Computed values

r2SCAN+rVV10 predicts that Bi_{As} (next to 1 Al and 3 Ga) in ordered Ga0.625Al0.375As [P-4m2, no. 115] (1 in 32) has a calculated widest gap near the Fermi level of 1.245 eV and a calculated gap between filled and empty levels of 1.245 eV.